Compound	Space group	System	Functional	Remark	Result
La2Ag2O2TeSe	P4mm	electrons	r2SCAN+SOC	-	peak thermoelectric power factor per relaxation time at 300 K 2.1 ×10¹⁰ W/(m K² s); peak thermoelectric power factor per relaxation time at 600 K 6.4 ×10¹⁰ W/(m K² s); peak thermoelectric power factor per relaxation time at 900 K 11 ×10¹⁰ W/(m K² s)
La4 O4 S1 Se2	Amm2	free carriers (electrons)	HSE06+SOC	-	peak thermoelectric power factor per relaxation time at 300 K 12 ×10¹⁰ W/(m K² s); peak thermoelectric power factor per relaxation time at 600 K 35 ×10¹⁰ W/(m K² s); peak thermoelectric power factor per relaxation time at 900 K 58 ×10¹⁰ W/(m K² s)
double perovskite Ca2InNbO6	-	free carriers (electrons)	r2SCAN+SOC	-	maximum power factor divided by relaxation time at 300 K with a Seebeck coefficient magnitude of at least 100 μV/K 8.4 ×10¹⁰ W/(m K² s)
hexagonal yttrium fluorosulfide	-	hole carriers	r2SCAN+SOC	-	peak thermoelectric power factor per relaxation time at 300 K 8.8 ×10¹⁰ W/(m K² s); peak thermoelectric power factor per relaxation time at 600 K 21 ×10¹⁰ W/(m K² s); peak thermoelectric power factor per relaxation time at 900 K 32 ×10¹⁰ W/(m K² s)
B4 Bi2 Ca1 O10	P-1	hole carriers	r2SCAN+SOC	-	peak thermoelectric power factor per relaxation time at 300 K 10 ×10¹⁰ W/(m K² s); peak thermoelectric power factor per relaxation time at 600 K 9.2 ×10¹⁰ W/(m K² s); peak thermoelectric power factor per relaxation time at 900 K 8.5 ×10¹⁰ W/(m K² s)
Bi2 O13 P4	C2/c	free carriers (electrons)	r2SCAN+SOC	-	peak thermoelectric power factor per relaxation time at 300 K 9.7 ×10¹⁰ W/(m K² s); peak thermoelectric power factor per relaxation time at 600 K 11 ×10¹⁰ W/(m K² s); peak thermoelectric power factor per relaxation time at 900 K 13 ×10¹⁰ W/(m K² s)
Cl1 O4 Pb1 Re1	Pmn21	free carriers (electrons)	HSE06+SOC	-	peak thermoelectric power factor per relaxation time at 300 K 12 ×10¹⁰ W/(m K² s); peak thermoelectric power factor per relaxation time at 600 K 17 ×10¹⁰ W/(m K² s); peak thermoelectric power factor per relaxation time at 900 K 19 ×10¹⁰ W/(m K² s)
La3Ga5SiO14 (langasite)	P3	hole carriers	r2SCAN+SOC	The holes are so heavy that they may hop rather than move in bands, which the calculation assumes	peak thermoelectric power factor per relaxation time at 300 K 11 ×10¹⁰ W/(m K² s); peak thermoelectric power factor per relaxation time at 600 K 11 ×10¹⁰ W/(m K² s); peak thermoelectric power factor per relaxation time at 900 K 11 ×10¹⁰ W/(m K² s)
VO(PO4)	P4/n	holes	r2SCAN+SOC	-	peak thermoelectric power factor per relaxation time at 300 K 7.3 ×10¹⁰ W/(m K² s); peak thermoelectric power factor per relaxation time at 600 K 21 ×10¹⁰ W/(m K² s); peak thermoelectric power factor per relaxation time at 900 K 34 ×10¹⁰ W/(m K² s)
O10 Sc2 Se3	P21/c	free carriers (electrons)	r2SCAN+SOC	The electrons are so heavy that they may hop rather than move in bands, which the calculation assumes	peak thermoelectric power factor per relaxation time at 300 K 5.7 ×10¹⁰ W/(m K² s); peak thermoelectric power factor per relaxation time at 600 K 5.7 ×10¹⁰ W/(m K² s); peak thermoelectric power factor per relaxation time at 900 K 5.1 ×10¹⁰ W/(m K² s)
Bi2 Mg1 Te4	R-3m	free carriers (electrons)	HSE06+SOC	-	peak thermoelectric power factor per relaxation time at 300 K 3.4 ×10¹⁰ W/(m K² s); peak thermoelectric power factor per relaxation time at 600 K 9.8 ×10¹⁰ W/(m K² s); peak thermoelectric power factor per relaxation time at 900 K 17 ×10¹⁰ W/(m K² s)
Al1 F6 In1 Sn1	Cm	free carriers (electrons)	r2SCAN+SOC	-	maximum power factor divided by relaxation time at 300 K with a Seebeck coefficient magnitude of at least 100 μV/K 6.0 ×10¹⁰ W/(m K² s)
alpha-platinum dioxide	P-3m1	hole carriers	HSE06+SOC	-	peak thermoelectric power factor per relaxation time at 300 K 30 ×10¹⁰ W/(m K² s); peak thermoelectric power factor per relaxation time at 600 K 50 ×10¹⁰ W/(m K² s); peak thermoelectric power factor per relaxation time at 900 K 64 ×10¹⁰ W/(m K² s)
Ag3 Ca2 O6 Ta1	C2/m	free carriers (electrons)	HSE06+SOC	-	peak thermoelectric power factor per relaxation time at 300 K 4.3 ×10¹⁰ W/(m K² s); peak thermoelectric power factor per relaxation time at 600 K 12 ×10¹⁰ W/(m K² s); peak thermoelectric power factor per relaxation time at 900 K 25 ×10¹⁰ W/(m K² s)
In2 P4 Sr3	Pnnm	free carriers (electrons)	r2SCAN+SOC	The undoped crystal's own electrons and holes change the coefficient by 10 μV/K or more up to 10¹⁸ per cm³ at 900 K, and the second set's often at heavier doping and lower temperature too. Those values hang on the gap, and on giving electrons and holes the same relaxation time. r2SCAN usually makes a gap too narrow. HSE06 gives these bands a gap of 1.33 eV	peak thermoelectric power factor per relaxation time at 300 K 8.2 ×10¹⁰ W/(m K² s); peak thermoelectric power factor per relaxation time at 600 K 20 ×10¹⁰ W/(m K² s); peak thermoelectric power factor per relaxation time at 900 K 29 ×10¹⁰ W/(m K² s)
scheelite-type barium molybdate	-	free carriers (electrons)	r2SCAN+SOC	-	peak thermoelectric power factor per relaxation time at 300 K 15 ×10¹⁰ W/(m K² s); peak thermoelectric power factor per relaxation time at 600 K 23 ×10¹⁰ W/(m K² s); peak thermoelectric power factor per relaxation time at 900 K 23 ×10¹⁰ W/(m K² s)